Compound, Case, Functional, Remark, Result
interfacial Ge dangling bond (Si₂Ge back-bonds) at SiO2 on unstrained Si0.75Ge0.25(001), "0.9 Å into the Si0.75Ge0.25 from interface 1, total charge 0, reaction: Ge• + HF → Ge-F + H", RPBE, "one path at one site in one model; the released atom ends up bonded, not free; not checked against measurements", energy of the initial state with respect to the neutral dangling bond plus free HF 0.17 eV; transition-state energy relative to the isolated neutral dangling bond and gas-phase HF 1.41 eV
"C3≡Si• dangling bond near the SiO2/4H-SiC polar-face interfaces, model 3", "0.6 Å into the 4H-SiC from interface 1, the Si face, (0001), of 4H-SiC against SiO2, total charge 0, reaction: Si• + HF → Si-F + H", HSE, "one path at one site in one model; the released atom ends up bonded, not free; not checked against measurements", "energy of the initial state with respect to the neutral dangling bond plus free HF -0.11 eV; transition-state energy relative to the isolated neutral dangling bond and gas-phase HF 1.08 eV; final-state energy, E_FS, with the bare neutral dangling bond and HF in the gas phase as the energy zero -2.68 eV"
Ga dangling bond back-bonded to three N atoms near the interface of SiO2 on the polar faces of Al0.25Ga0.75N, "0.6 Å into the Al0.25Ga0.75N from interface 1, the metal face, (0001), of Al0.25Ga0.75N against SiO2, total charge 0, reaction: among the atoms of Ga• + HF, a step that breaks F-H and forms Al-F and O-H", HISS, one path at one site in one model; an end point may not be fully relaxed; the start is hardly a minimum; not checked against measurements, energy of the initial state with respect to the neutral dangling bond plus free HF -0.49 eV
SiO2 on a Si(001) substrate (model #2), "Si dangling bond (backed by three Si, a model of the Pb1 centre) near the interface, 1.1 Å into the Si from interface 2, total charge 0, reaction: Si• + HF → Si-F + H", RPBE, "one path at one site in one model; the released atom ends up bonded, not free; an end point may not be fully relaxed; not checked against measurements", energy of the initial state with respect to the neutral dangling bond plus free HF 0.37 eV; transition-state energy relative to the isolated neutral dangling bond and gas-phase HF 1.50 eV